Calculated properties

optB88-vdW run on Al5AsSe4 [Immm] finished: energy of formation = -0.5 eV per atom
HSE06 hybrid DFT run on Sc₄Zr₅ [I4/mmm] (remark: doubtful: it includes the strain energy of another functional's geometry) finished: energy of formation = 0.0 eV per atom